First-principles data

- ordered Hf0.5Zr0.5O2 [P-1], Pt_i center, chemically ordered alloy: HSE06 (remark: a lower state may be missing; spin-orbit coupling matters here, and is left out; less sure for a partly filled d or f shell; the host's gap may be too narrow; this method missed its lab check) (+4/+2) charge transition level above the VBM 0.83 eV, (+4/+2) charge transition level below the CBM 4.62 eV, (+2/0) charge transition level above the VBM 3.43 eV, (+2/0) charge transition level below the CBM 2.02 eV, (0/-2) charge transition level above the VBM 4.36 eV, (0/-2) charge transition level below the CBM 1.09 eV
- amorphous In-Zn mixed oxide with a molar In-to-Zn ratio of 1:1, Zn atom (bonded to 4 O; 3.82 Å from the defect) at an O vacancy (charge 0; the missing O was bonded to 4 In; nearest metals In at 1.4 Å, In at 2.0 Å, In at 2.4 Å, In at 2.5 Å and Zn at 3.3 Å): LAK on r2SCAN geometries (remark: such values missed their lab check; a learned potential made the glass) C_Q(⁶⁷Zn) -17.9 MHz
- amorphous In-Ga-Zn oxide (In:Ga:Zn = 1:1:2), O atom (bonded to 2 In, 1 Ga and 1 Zn; 2.93 Å from the defect) at an O vacancy (charge +2; the missing O was bonded to 2 In and 2 Zn; nearest metals Zn at 2.3 Å, In at 2.3 Å, In at 2.3 Å, Zn at 2.8 Å and Zn at 3.2 Å): HSE06 on r2SCAN geometries (remark: such values missed their lab check; a learned potential made the glass) ¹⁷O QCC (C_Q) -2.11 MHz
- hafnium oxide (HfO2) [Pca21], O_i-Ti_Hf associate, charge +1, spin 1/2, about C1 symmetry, nucleus: O with 1 Ti at 2.04 Å and 2 Hf at 2.04 to 2.17 Å, 2.43 Å from the atom with the most spin: HSE06 (remark: this charge is never the stable one; the electron may be partly the host's own) ¹⁷O hyperfine coupling (A_xx + A_yy + A_zz)/3 -2.73 MHz, A_dip(¹⁷O) (A∥ = A_iso + 2A_dip) -4.91 MHz, N↑ − N↓ in the atom's Voronoi cell 0.026 electrons, PAW-sphere s spin population of the atom 0.001 electrons, atomic p spin population ρ_p (PAW sphere) 0.023 electrons
- gas-phase oxidative addition Ru(cymene) + CH3OH → RuH(cymene)(CH3O), cymene: p-cymene: ωB97M-V//ωB97X-D3(BJ) (ωB97X-V for some structures) quantum tunnelling correction factor at 100 °C from the Eckart model for the singlet pathway's highest transition state 1, quantum tunnelling correction factor at 200 °C from the Eckart model for the singlet pathway's highest transition state 1, quantum tunnelling correction factor at 300 °C from the Eckart model for the singlet pathway's highest transition state 1, quantum tunnelling correction factor at 400 °C from the Eckart model for the singlet pathway's highest transition state 1
- gaseous ZrCl(OH)2, name: chlorodihydroxozirconium: G0W0@ωB97X-D3(BJ)//ωB97X-D3(BJ) (remark: not checked against measurements) electron binding energy of occupied level 7, numbered downward from the highest with degenerate levels taken together 12.9 eV, electron binding energy of occupied level 8, numbered downward from the highest with degenerate levels taken together 16.8 eV, electron binding energy of occupied level 9, numbered downward from the highest with degenerate levels taken together 17.4 eV, electron binding energy of occupied level 10, numbered downward from the highest with degenerate levels taken together 23.8 eV, electron binding energy of occupied level 11, numbered downward from the highest with degenerate levels taken together 30.2 eV, electron binding energy of occupied level 12, numbered downward from the highest with degenerate levels taken together 36.6 eV
- reaction of HF with Si(OH)2(OSiH3)(CH2CH2CH2NH2) in water to give SiF(OH)2(CH2CH2CH2NH2) and SiH3(OH), 1 M undissociated species in pure water, implicit solvent only: PBE0-D3(BJ)/SMD//B3LYP-D4 (remark: checked against only a few measurements; the continuum hydrates HF too weakly) Gibbs free energy change for the reaction at 25 °C -32.6 kJ/mol
- rhombohedral LaAlO3 [R-3c], Au on La's site: G0W0 from r2SCAN + r2SCAN relaxation energies (remark: spin-orbit coupling matters here, and is left out; less sure for a partly filled d or f shell; r2SCAN misplaces the host's 4f levels; a lower state may be missing; the host's gap may be too narrow; not converged with the cell's size; not checked against measurements) (0/-2) charge transition level above the VBM 1.62 eV
- HfO2:(Sr,Ta) in the polar Pca2₁ phase, on 6.25% and 12.5% of cation sites respectively, cell and ions relaxed to zero stress, single Hf26Ta4Sr2O64 SQS cell: HSE06 (remark: not checked against measurements) polycrystalline bulk modulus in the Hill approximation 187 GPa, arithmetic mean of the Voigt and Reuss shear moduli 100 GPa
- CuAu-I ordered In0.5Ga0.5As, Si_In-Be_Ga associate, In and Ga layered alternately on (001) planes (idealized ordering of a mostly random alloy), defect charge 0, C1 symmetry: HSE06 at r2SCAN's lattice ⟨d(Be–As)⟩ (defect Be, 3 neighbors, 64-site cell, 1 k-point) 2.318 Å, ⟨d(Si–As)⟩ (defect Si, 4 neighbors, 64-site cell, 1 k-point) 2.423 Å
- NH3 on the (211) surface of iridium precovered with 1.8 CH2CHCH2 species per nm², surface cell area 1.09 nm²: r2SCAN+rVV10//rev-vdW-DF2 (remark: the same calculation in rev-vdW-DF2 missed its lab check on clean surfaces) ΔE_ads (negative for stable adsorption) -1.27 eV, adsorption energy penalty vs. the clean surface (positive = weaker binding) 0.36 eV
- Ru2Al3 intermetallic [I4/mmm], Ta_Ru center, Δμ_i ≤ 0 and vacancy E_f ≥ 0 as the only bounds on the rich limits, no limits from other compounds: RPBE on r2SCAN geometries (remark: not checked against measurements) solution energy of Ta under Ru-rich conditions, relative to bulk Ta 1.70 eV, solution energy of Ta under Al-rich conditions, relative to bulk Ta 0.02 eV